hydroxylated α-cristobalite SiO2(101) (single silanols, 4.9 OH/nm²), C atom (in a molecule with no bond to the surface; bonded to 2 H and 2 C; one of 4 alike) of intact adsorbed HexSH, adsorption density 0.61 nm⁻²; HSE06 ΔSCF on r²SCAN+rVV10 geometries (remark: its lab check passed, but had no case like this); core-level C 1s binding energy (from the vacuum level of the adsorbate-free surface, calibrated to one measured line): 289.88 eV